DFT results

When trigonal CdMg<sub>2</sub>O<sub>3</sub> (No. 164) (-1.6% equibiaxial strain in (10-10)) is calculated with r²SCAN, the calculated band gap is 2.77 eV.

We ran TM on orthorhombic Zn<sub>2</sub>PdLaSi (No. 44) and found that its calculated band gap is 0.00 eV.

We ran LDA on tetragonal Zn<sub>2</sub>Ti<sub>3</sub>Si (No. 123) and found that its density of states within about 0.2 eV of the Fermi level is 0.903 states/eV per atom.

When tetragonal Cd<sub>3</sub>FeSe<sub>4</sub> (No. 111) is calculated with MACE-MPA-0 (machine-learned potential), the elastic Debye temperature is 156.5 K.